| compound | symmetry | method | result |
|---|---|---|---|
| Al6ZnCu10 | #162 | r2SCAN | quadrupole coupling size (Al) 4.66 MHz; highest NQR line (Al) 1.30 MHz |
| Al3Co2Si | #227 | r2SCAN | quadrupole coupling size (Al) 9.22 MHz; highest NQR line (Al) 2.71 MHz; field gradient Vzz (Si) -5.51 ×10²¹ V/m²; field gradient's asymmetry (Si) 0.00 |
| BiNaO2 | #15 | r2SCAN | quadrupole coupling size (Bi) 599 MHz; highest NQR line (Bi) 94.8 MHz; field gradient Vzz (O) 6.25 ×10²¹ V/m²; field gradient's asymmetry (O) 0.53; quadrupole coupling size (O) 3.87 MHz; highest NQR line (O) 1.10 MHz |
| Ru5La2B4 | #69 | r2SCAN | quadrupole coupling size (B) 0.835 MHz; highest NQR line (B) 0.424 MHz |